Simulation summary

At the r2SCAN level, trigonal Li5Pb (P-3m1, trigonal) shows a volume of 19 Å³/atom.